acetone adsorbed on amorphous Al2O3 with 7.2 OH per nm², coverage 0.90 per nm², intact; r2SCAN+rVV10 (remark: one small patch, and a learned potential made the glass; the surface is metastable, as it has a lower form); Bader charge on the adsorbate (net, positive for electron loss): -0.01 e; change in vacuum level on adsorption: -1.00 eV
MoH/Mo(321) adsorption system; rev-vdW-DF2; Bader charge on the adsorbate (net): -0.44 e; adsorbate-induced work function change, one adsorbate per 1.11 nm²: -0.03 eV; harmonic ν$_{max}$ of the adsorbate: 1114 cm^-1
CH$_2$ on a distorted clean cubic TaN(100) surface, coverage 0.65 per nm², intact; r2SCAN+rVV10 (remark: the thin slab distorts; the surface is metastable, as it has a lower form); Bader charge on the adsorbate (net, positive for electron loss): -0.85 e; ΔΦ: 0.25 eV; adsorbate magnetic moment, Hirshfeld spin analysis, magnitude: 0.00 Bohr magnetons
single-atom Si adsorbate on the Ru(10$\bar{1}$1) facet; rev-vdW-DF2; Bader charge on the adsorbate (net): 0.39 e; adsorbate-induced work function change, one adsorbate per 0.93 nm²: -0.04 eV; harmonic ν$_{max}$ of the adsorbate: 292 cm^-1
PO adsorbed on Al/Co-terminated CoAl(110); rev-vdW-DF2; Bader charge on the adsorbate (net): -0.54 e; adsorbate-induced work function change, one adsorbate per 0.91 nm²: 0.74 eV; harmonic ν$_{max}$ of the adsorbate: 1195 cm^-1
SiH$_2$Cl adsorbed on (112)-oriented, Si-terminated tetragonal MoSi$_2$ after prior adsorption of 19.4 Mo atoms/nm², 1.24 nm² cell; rev-vdW-DF2 (remark: an adsorbed state may be short-lived); Bader charge on the adsorbate (net): -0.64 e; Δφ on adsorption: 0.46 eV; harmonic ν$_{max}$ of the adsorbate: 1404 cm^-1
COS adsorbed on a bare CoSi$_2$(111) slab with a Si-Co-Si surface trilayer, coverage 0.91 per nm², intact; r2SCAN+rVV10 (remark: at best metastable, as a reacted form is lower in r2SCAN+rVV10); Bader charge on the adsorbate (net, positive for electron loss): -1.34 e; ΔΦ: -0.10 eV
1,2,4-triazole adsorbed on amorphous SiO2 with 2.1 OSiMe3 and 2.1 OH per nm², coverage 0.69 per nm², intact; r2SCAN+rVV10 (remark: distant slab atoms move, so it may depend on the cell's size; one small patch, and a learned potential made the glass; the surface is metastable, as it has a lower form); Bader charge on the adsorbate (net, positive for electron loss): 0.03 e; change in vacuum level on adsorption: 0.01 eV